Computed values

At the PBEsol level, HfTi3H8 (space group I4/mmm) shows a bulk modulus of 150 GPa. According to r2SCAN, Al4Ba (space group I4/mmm, No. 139) has a volume of 23.7 Å³ per atom.